MFM capacitor at V = 0 (film: Pca21 HfO2 (001), both electrodes: TiB2 (0001) with B termination), single-domain slab with 8 cation planes, TiB2 in the AlB2 structure strained to fit it, atomically abrupt interfaces, polarization measured from the cubic fluorite structure by PBEsol on r²SCAN+rVV10 geometries (remark: the same calculation in HSE06 missed its lab check) → Φp (P pointing toward the interface) 1.59 eV